Computed values

[r²SCAN with spin-orbit coupling] TaRuSb (F-43m): spin splitting at the valence edge in r2SCAN = 25 meV, Rashba coefficient of the valence edge in r2SCAN = 0.34 eV Å, spin splitting at the conduction edge in r2SCAN = 0.000 meV, Rashba coefficient of the conduction edge in r2SCAN = 0.06 eV Å, share of the conduction edge's spins on one axis in r2SCAN = 50 %
[r²SCAN with spin-orbit coupling] Cs2TaOI5 (I4mm): spin splitting at the valence edge in r2SCAN = 0.000 meV, Rashba coefficient of the valence edge in r2SCAN = 0.04 eV Å, spin splitting at the conduction edge in r2SCAN = 0.000 meV, Rashba coefficient of the conduction edge in r2SCAN = 0.04 eV Å, valley splitting of the valence edge in r2SCAN = 0.000 meV
[r²SCAN with spin-orbit coupling] MgBeI4 (I4_1/a): spin splitting at the valence edge in r2SCAN = 0.000 meV, Rashba coefficient of the valence edge in r2SCAN = 0.00 eV Å, spin splitting at the conduction edge in r2SCAN = 0.000 meV, Rashba coefficient of the conduction edge in r2SCAN = 0.00 eV Å, valley splitting of the valence edge in r2SCAN = 0.000 meV
[r²SCAN with spin-orbit coupling] AgIn5Te8 (P-42m): spin splitting at the valence edge in r2SCAN = 2 meV, Rashba coefficient of the valence edge in r2SCAN = 0.23 eV Å, spin splitting at the conduction edge in r2SCAN = 0.000 meV, Rashba coefficient of the conduction edge in r2SCAN = 0.11 eV Å, share of the conduction edge's spins on one axis in r2SCAN = 50 %
[r²SCAN with spin-orbit coupling] Zr3Pt4Sb4 (P-43m): spin splitting at the valence edge in r2SCAN = 8 meV, spin splitting at the conduction edge in r2SCAN = 0.000 meV, Rashba coefficient of the conduction edge in r2SCAN = 0.00 eV Å, valley splitting of the valence edge in r2SCAN = 0.000 meV
[r²SCAN with spin-orbit coupling] TlAlO2 (Fd-3m): spin splitting at the valence edge in r2SCAN = 0.000 meV, Rashba coefficient of the valence edge in r2SCAN = 0.00 eV Å, spin splitting at the conduction edge in r2SCAN = 0.000 meV, Rashba coefficient of the conduction edge in r2SCAN = 0.00 eV Å, valley splitting of the valence edge in r2SCAN = 0.000 meV
[r²SCAN with spin-orbit coupling] bismuth selenoiodide (BiSeI) (P3m1): spin splitting at the valence edge in r2SCAN = 156 meV, Rashba coefficient of the valence edge in r2SCAN = 1.31 eV Å, share of the valence edge's spins on one axis in r2SCAN = 50 %, overall share of the valence edge's spins on one axis in r2SCAN = 50 %, spin splitting at the conduction edge in r2SCAN = 484 meV
[r²SCAN with spin-orbit coupling] rubidium sulfide (Rb2S) (Pnma): spin splitting at the valence edge in r2SCAN = 0.000 meV, Rashba coefficient of the valence edge in r2SCAN = 0.00 eV Å, spin splitting at the conduction edge in r2SCAN = 0.000 meV, Rashba coefficient of the conduction edge in r2SCAN = 0.00 eV Å, valley splitting of the valence edge in r2SCAN = 0.000 meV